Simulation summary

## hydrogen-passivated Si(100)-2×1 surface with one hydrogen atom on each dimer atom, etch step H2O2(g) → H2O (near the surface, with no covalent bond to it) + O (on the site's neighbour Si and the site's own Si), with the surface's Si-Si (the named bond) parted (the first reaction of H2O2 near the Si-Si back bond of (*Si)2(*SiH)Si(OH)), in-plane cell area of 1.18 nm²
transition-state theory on HSE06-D3(BJ)//r²SCAN+rVV10 results
remark: r2SCAN+rVV10 missed its lab check on barriers; a lower path may exist; another bond may react more easily
log10 of the rate of crossing the barrier in s⁻¹ (from the gas at 1 Torr, per free site, 25 °C): -11.4
log10 of the rate of crossing the barrier in s⁻¹ (from the gas at 1 Torr, per free site, 250 °C): -5.9
log10 of the rate of crossing the barrier in s⁻¹ (from the gas at 1 Torr, per free site, 600 °C): -2.7
log10 of the rate constant of crossing the barrier in s⁻¹ (from the adsorbed state, 25 °C): -7.3
log10 of the rate constant of crossing the barrier in s⁻¹ (from the adsorbed state, 250 °C): 1.1
log10 of the rate constant of crossing the barrier in s⁻¹ (from the adsorbed state, 600 °C): 5.7

## α-cristobalite SiO2(101) with a single-silanol surface concentration of 4.9 × 10¹⁴ cm⁻², reaction O-AsCl2* + H2O → O-AsCl(OH)* + HCl (co-reactant's ligand exchange; following O-H* + AsCl3 → O-AsCl2* + HCl; the grafted As is bonded to one O of the surface), simulation cell of area 1.63 nm²
transition-state theory on RPBE//r²SCAN+rVV10 results
remark: r2SCAN+rVV10 missed its lab check on barriers; a higher saddle may lie on the way
log10 of the rate of crossing the barrier in s⁻¹ (from the gas at 1 Torr, per free site, 100 °C): -7.3
log10 of the rate of crossing the barrier in s⁻¹ (from the gas at 1 Torr, per free site, 200 °C): -5.5
log10 of the rate of crossing the barrier in s⁻¹ (from the gas at 1 Torr, per free site, 300 °C): -4.2
log10 of the rate of crossing the barrier in s⁻¹ (from the gas at 1 Torr, per free site, 400 °C): -3.3
log10 of the rate constant of crossing the barrier in s⁻¹ (from the adsorbed state, 100 °C): -1.3
log10 of the rate constant of crossing the barrier in s⁻¹ (from the adsorbed state, 200 °C): 1.5